| Compound | Symmetry | Functional | Remark | Excess enthalpy over a mechanical mixture of Fd-3m Mg2SiSe4 and Fd-3m Mg2GeSe4 [meV/atom] |
|---|---|---|---|---|
| Mg4SiGeSe8 | F-43m | WC | doubtful: it includes the strain energy of another functional's geometry | 0.772 |